DFT results

crystal & system & method & remark & result \\
\hline
monoclinic HfO2 & Hf vacancy defect (Vac_{Hf}), total magnetic moment 1 μB for q = -3 and 0 μB for q = -4 & HISS & one charge is never the lowest (negative U) & ΔQ in the one-dimensional configuration coordinate diagram (-3/-4) 3.58 amu^½ Å; largest shift in atomic position between the relaxed -3 and -4 charge states 0.24 Å \\
beta-Si3N4 & N vacancy defect neighboring Si on the N site (Vac_{N}–Si_{N}), 3-fold Si-coordinated N site (mean distance 1.73 Å) and 3-fold Si-coordinated N site (mean distance 1.74 Å), total magnetic moment 0 μB for q = +2 and 1 μB for q = +1, metastable configuration for q = +2 & HSE06 hybrid DFT & - & ΔQ in the one-dimensional configuration coordinate diagram (+2/+1) 2.16 amu^½ Å; largest shift in atomic position between the relaxed +2 and +1 charge states 0.27 Å \\